First-principles data

## bilayer with magnesium iodide on top of WSSe
r2SCAN+rVV10 with HSE06 band edges results
conduction band offset of the top layer with respect to the bottom layer: 0.801 eV

## PtSSe on HfNBr
r2SCAN+rVV10 with HSE06 band edges results
conduction band offset of the top layer with respect to the bottom layer: 0.160 eV

## SnO on WS2
r2SCAN+rVV10 with HSE06 band edges results
conduction band offset of the top layer with respect to the bottom layer: 1.59 eV

## bilayer with tungsten disulfide on top of bismuth telluride
r2SCAN+rVV10 with HSE06 band edges results
conduction band offset of the top layer with respect to the bottom layer: 1.22 eV

## bilayer with zirconium disulfide on top of phosphorene
r2SCAN+rVV10 with HSE06 band edges results
remark: unreliable, as it has next to no gap
conduction band offset of the top layer with respect to the bottom layer: -1.07 eV

## bilayer with cadmium chloride on top of In2Se3-tet
r2SCAN+rVV10 with HSE06 band edges results
conduction band offset of the top layer with respect to the bottom layer: 0.450 eV

## bilayer with lanthanum oxyiodide on top of cadmium iodide
r2SCAN+rVV10 with HSE06 band edges results
conduction band offset of the top layer with respect to the bottom layer: 1.06 eV

## Mo0.5W0.5S2 on HfS2
r2SCAN+rVV10 with HSE06 band edges results
conduction band offset of the top layer with respect to the bottom layer: 0.842 eV

## LaOBr on PtSe2
r2SCAN+rVV10 with HSE06 band edges results
conduction band offset of the top layer with respect to the bottom layer: 1.73 eV

## bilayer with arsenene on top of mercuric iodide
r2SCAN+rVV10 with HSE06 band edges results
conduction band offset of the top layer with respect to the bottom layer: 0.281 eV

## bilayer with CaFI on top of bismuth selenide
r2SCAN+rVV10 with HSE06 band edges results
conduction band offset of the top layer with respect to the bottom layer: 3.63 eV

## MoSeS on HfSe2
r2SCAN+rVV10 with HSE06 band edges results
conduction band offset of the top layer with respect to the bottom layer: 0.389 eV

## InOBr on CdI2
r2SCAN+rVV10 with HSE06 band edges results
conduction band offset of the top layer with respect to the bottom layer: -0.777 eV

## bilayer with carbon monofluoride on top of platinum disulfide
r2SCAN+rVV10 with HSE06 band edges results
conduction band offset of the top layer with respect to the bottom layer: 0.218 eV

## SnSe on PtSeS
r2SCAN+rVV10 with HSE06 band edges results
remark: unreliable, as it has next to no gap
conduction band offset of the top layer with respect to the bottom layer: 0.916 eV

## HfS2 on PdSe2
r2SCAN+rVV10 with HSE06 band edges results
conduction band offset of the top layer with respect to the bottom layer: -1.08 eV

## bilayer with antimonene on top of In2Se3-oct
r2SCAN+rVV10 with HSE06 band edges results
remark: unreliable, as it has next to no gap
conduction band offset of the top layer with respect to the bottom layer: 1.39 eV

## bilayer with WSi2N4 on top of BiITe
r2SCAN+rVV10 with HSE06 band edges results
conduction band offset of the top layer with respect to the bottom layer: 1.63 eV

## bilayer with molybdenum ditelluride on top of MgPSe3
r2SCAN+rVV10 with HSE06 band edges results
conduction band offset of the top layer with respect to the bottom layer: -0.130 eV

## bilayer with magnesium chloride on top of antimonene
r2SCAN+rVV10 with HSE06 band edges results
conduction band offset of the top layer with respect to the bottom layer: 1.65 eV

## bilayer with bismuth oxychloride on top of zirconium disulfide
r2SCAN+rVV10 with HSE06 band edges results
conduction band offset of the top layer with respect to the bottom layer: 0.356 eV

## bilayer with zirconium trisulfide on top of gallium germanium telluride
r2SCAN+rVV10 with HSE06 band edges results
conduction band offset of the top layer with respect to the bottom layer: -0.767 eV

## bilayer with lanthanum oxybromide on top of antimonene
r2SCAN+rVV10 with HSE06 band edges results
conduction band offset of the top layer with respect to the bottom layer: 1.01 eV

## MoSe2 on PtSeS
r2SCAN+rVV10 with HSE06 band edges results
conduction band offset of the top layer with respect to the bottom layer: 0.664 eV